Simulation summary

| Crystal | Space group | Case | Method | Remark | Result |
|---|---|---|---|---|---|
| Ir | Fm-3m | Al on Ir's site at the top of the slip by 1/6[11-2] on (111) | PBEsol on r2SCAN geometries | not checked against measurements | ΔE_seg (site adjacent to the fault plane, nearest position, negative = segregation favored) -0.106 eV; segregation energy at the lowest-energy site near the fault (negative = bound) -0.084 eV |
| AlN | P63mc | S on N's site at the I2 stacking fault on (0001), charge +1 | PBEsol on r2SCAN geometries | not checked against measurements | dopant segregation energy at the site closest to the fault plane, taken from the side of the polar fault with the lower dopant energy, negative values meaning segregation is favored 0.017 eV; dopant segregation energy at the most favorable site near the fault, taken from the side of the polar fault with the lower dopant energy, negative values meaning segregation is favored -0.012 eV |
| SiC | F-43m | Zr_Si at the (111) intrinsic stacking fault, defect charge of 0 | r2SCAN (VASP) | not checked against measurements | ΔE_seg (site adjacent to the fault plane, nearest position, negative = segregation favored) -0.223 eV; segregation energy at the lowest-energy site near the fault (negative = bound) -0.227 eV; change in the fault energy per 1% of sites (of the Si sites, estimated for a dilute random solution) -6.8 mJ/m² |
| one Sn atom filling a single Si vacancy 3.0 Å beneath the Co/Si-terminated (100) facet of CoSi | - | - | r2SCAN+rVV10 on rescaled rev-vdW-DF2 geometries | the same calculation in rev-vdW-DF2 missed its lab check on pure metals; the slab may have a lower magnetic state | E_segr from a like site at 4.4 Å depth to this site (negative if exothermic) -0.13 eV |
| one carbon atom incorporated in delta-phase Ni2Si at the silicon lattice site 3.1 Å below the (100) surface terminated by nickel | - | lattice constants ordered b < a < c | r2SCAN+rVV10 on rescaled rev-vdW-DF2 geometries | the same calculation in rev-vdW-DF2 missed its lab check on pure metals | E_segr from a like site at 3.5 Å depth to this site (negative if exothermic) 0.11 eV |
| AlSb | F-43m | Zr_Al at the (111) intrinsic stacking fault, defect charge of +1 | r2SCAN (VASP) | not checked against measurements; uncertain by about 0.005 eV from the potential step across the fault | dopant segregation energy at the site closest to the fault plane, taken from the side of the polar fault with the lower dopant energy, negative values meaning segregation is favored -0.100 eV |
| C in place of one Ti atom in the top plane of the Ti(0001) surface | - | C relaxes off the site | BEEF-vdW on rescaled rev-vdW-DF2 geometries | the same calculation in rev-vdW-DF2 missed its lab check on pure metals; magnetic, but relaxed without spin; a whole plane shifted sideways, so it may depend on the slab's size; reference state: metastable, as a structure with a displaced host atom lies over 1 eV lower | E_segr from a like site at 4.5 Å depth to this site (negative if exothermic) -1.36 eV |
| GaAs | F-43m | Mn replacing Ga at the coherent twin interface with (111) twin plane, twinned by rotation, not reflection, net charge -1 | PBEsol on r2SCAN geometries | not checked against measurements | dopant segregation energy at the site closest to the fault plane, taken from the side of the polar fault with the lower dopant energy, negative values meaning segregation is favored -0.017 eV |
| GaN | P63mc | H on an interstitial site at the growth-type I1 stacking fault on (0001), defect charge of +1 | r²SCAN | not checked against measurements | minimum segregation energy over sites in the planar fault, for the side of the polar fault on which the defect has the lower energy, negative if bound to the fault 0.026 eV; dopant segregation energy at the most favorable site near the fault, taken from the side of the polar fault with the lower dopant energy, negative values meaning segregation is favored -0.021 eV |
| BN | F-43m | Zn on B's site at the intrinsic stacking fault on (111), charge -1 | PBEsol on r2SCAN geometries | not checked against measurements | dopant segregation energy at the site closest to the fault plane, taken from the side of the polar fault with the lower dopant energy, negative values meaning segregation is favored -0.247 eV |
| single Ge-for-Ta substitution 0.6 Å deep in the N-terminated ε-TaN(10-11) slab | - | off-site relaxation of Ge | rev-vdW-DF2 | this method missed its lab check on pure metals; reference state: metastable, as a structure with a displaced host atom lies lower | E_segr from a like site at 3.7 Å depth to this site (negative if exothermic) -3.99 eV |
| GaP | F-43m | Te replacing P at the coherent twin interface with (111) twin plane, twinned by rotation, not reflection, net charge +1 | HSE06 on r2SCAN geometries (VASP) | not checked against measurements; uncertain by about 0.005 eV from the potential step across the fault | dopant segregation energy at the site closest to the fault plane, taken from the side of the polar fault with the lower dopant energy, negative values meaning segregation is favored -0.033 eV |
| Ag | Fm-3m | Si_Ag at the (111) intrinsic stacking fault | r2SCAN (VASP) | not checked against measurements | ΔE_seg (site adjacent to the fault plane, nearest position, negative = segregation favored) -0.035 eV |
| BAs | F-43m | Ge replacing B at the coherent twin interface with (111) twin plane, twinned by rotation, not reflection, net charge +1 | HSE06 on r2SCAN geometries (VASP) | not checked against measurements; uncertain by about 0.005 eV from the potential step across the fault | dopant segregation energy at the site closest to the fault plane, taken from the side of the polar fault with the lower dopant energy, negative values meaning segregation is favored -0.077 eV |
| MoSi2 | I4/mmm | Si-site Ga at a (110) planar stacking fault (SF), rigid-body shift (1/4)[1-11] | RPBE on r2SCAN geometries | not checked against measurements | ΔE_seg (site adjacent to the fault plane, nearest position, negative = segregation favored) -0.089 eV |
| Mo | Im-3m | Zr replacing Mo at the peak of the γ-surface path for a 1/2[11-1] displacement on (112) | PBEsol on r2SCAN geometries | not checked against measurements | ΔE_seg (site adjacent to the fault plane, nearest position, negative = segregation favored) -0.264 eV |
| Ru | Fm-3m | Nb replacing Ru at the coherent twin interface with (111) twin plane | PBEsol on r2SCAN geometries | not checked against measurements | ΔE_seg (site adjacent to the fault plane, nearest position, negative = segregation favored) 0.058 eV; segregation energy at the lowest-energy site near the fault (negative = bound) -0.061 eV |
| Sn in place of one Ta atom 1.2 Å below the Si-terminated TaSi2(10-12) surface | - | Sn relaxes off the site | rev-vdW-DF2 | this method missed its lab check on pure metals; reference state: metastable, as a structure with a displaced host atom lies lower | E_segr from a like site at 4.2 Å depth to this site (negative if exothermic) -3.29 eV |
| W | Im-3m | Y on W's site at the top of the slip by 1/2[11-1] on (112) | r²SCAN | not checked against measurements | ΔE_seg (site adjacent to the fault plane, nearest position, negative = segregation favored) -1.072 eV |
| Al | Fm-3m | Li replacing Al at the peak of the γ-surface path for a 1/6[11-2] displacement on (111) | PBEsol on r2SCAN geometries | not checked against measurements | ΔE_seg (site adjacent to the fault plane, nearest position, negative = segregation favored) 0.010 eV |
| ScAl3 | Pm-3m | Mo_Al at the (111) SISF, rigid-body shift (1/3)[-1-12] | PBEsol on r2SCAN geometries | not checked against measurements | ΔE_seg (site adjacent to the fault plane, nearest position, negative = segregation favored) -0.226 eV |
| Rh | Fm-3m | V_Rh at the (111) ISF | PBEsol on r2SCAN geometries | not checked against measurements | ΔE_seg (site adjacent to the fault plane, nearest position, negative = segregation favored) -0.260 eV |
| Zr | P63/mmc | Ta substituting for Zr at the I2 intrinsic stacking fault on (0001) | PBEsol on r2SCAN geometries | not checked against measurements | ΔE_seg (site adjacent to the fault plane, nearest position, negative = segregation favored) -0.097 eV |
| AlNi | Pm-3m | Hf substituting for Ni at the (112) antiphase boundary, rigid-body shift (1/2)[11-1] | r²SCAN | not checked against measurements; the reference site may not be converged; may be too low, as whole planes slid | ΔE_seg (site adjacent to the fault plane, nearest position, negative = segregation favored) -1.566 eV |
| ZnO | P63mc | Zn-site Al at the (11-20) prism-plane stacking fault, fault vector 1/2[1-101], defect charge q = +1 | PBEsol on r2SCAN geometries | not checked against measurements | ΔE_seg (site adjacent to the fault plane, nearest position, negative = segregation favored) 0.058 eV; segregation energy at the lowest-energy site near the fault (negative = bound) -0.103 eV |
| Si | Fd-3m | C on Si's site at the intrinsic stacking fault on (111), charge 0 | PBEsol on r2SCAN geometries | not checked against measurements | ΔE_seg (site adjacent to the fault plane, nearest position, negative = segregation favored) 0.041 eV; segregation energy at the lowest-energy site near the fault (negative = bound) 0.000 eV |
| Nb | Im-3m | Re replacing Nb at the coherent twin interface with (112) twin plane, laterally displaced from the ideal structure | r²SCAN | not checked against measurements | ΔE_seg (site adjacent to the fault plane, nearest position, negative = segregation favored) 0.255 eV; segregation energy at the lowest-energy site near the fault (negative = bound) 0.061 eV |
| InP | F-43m | Sn on P's site at the coherent twin boundary on (111), a rotation twin, charge -1 | r2SCAN (VASP) | not checked against measurements; uncertain by about 0.005 eV from the potential step across the fault | dopant segregation energy at the site closest to the fault plane, taken from the side of the polar fault with the lower dopant energy, negative values meaning segregation is favored 0.010 eV; dopant segregation energy at the most favorable site near the fault, taken from the side of the polar fault with the lower dopant energy, negative values meaning segregation is favored 0.006 eV |
| InN | P63mc | Mg substituting for In at the I1 intrinsic stacking fault on (0001), defect charge of -1 | PBEsol on r2SCAN geometries | not checked against measurements | dopant segregation energy at the site closest to the fault plane, taken from the side of the polar fault with the lower dopant energy, negative values meaning segregation is favored 0.090 eV; dopant segregation energy at the most favorable site near the fault, taken from the side of the polar fault with the lower dopant energy, negative values meaning segregation is favored 0.004 eV |
| CdS | P63mc | P substituting for S at the I2 intrinsic stacking fault on (0001), defect charge of -1 | r²SCAN | not checked against measurements | dopant segregation energy at the site closest to the fault plane, taken from the side of the polar fault with the lower dopant energy, negative values meaning segregation is favored 0.023 eV; dopant segregation energy at the most favorable site near the fault, taken from the side of the polar fault with the lower dopant energy, negative values meaning segregation is favored -0.004 eV |
| Ge | Fd-3m | Si_Ge at the (111) intrinsic stacking fault, defect charge of 0 | HSE06 on r2SCAN geometries (VASP) | not checked against measurements | ΔE_seg (site adjacent to the fault plane, nearest position, negative = segregation favored) 0.003 eV; segregation energy at the lowest-energy site near the fault (negative = bound) -0.004 eV |
| CdTe | F-43m | Sb replacing Te at the coherent twin interface with (111) twin plane, twinned by rotation, not reflection, net charge -1 | r²SCAN | not checked against measurements | dopant segregation energy at the site closest to the fault plane, taken from the side of the polar fault with the lower dopant energy, negative values meaning segregation is favored 0.014 eV; dopant segregation energy at the most favorable site near the fault, taken from the side of the polar fault with the lower dopant energy, negative values meaning segregation is favored 0.008 eV |